Simulation summary

A Ba monovacancy in BaAgScSe3 (P2_1/m) (growth conditions most conducive to defect formation) was studied in r²SCAN+rVV10 with HSE06 band edges, where its formation energy with the Fermi level at midgap equals 0.34 eV.
Within r²SCAN+rVV10 with HSE06 band edges, Cl replacing O in C22H24N4O4Zn (P-1) (2i site at (0.16, 0.16, 0.03), in equilibrium with the host's decomposition products) (remark: further charges may be stable) is found to have a formation energy with the Fermi level at midgap of 2.34 eV.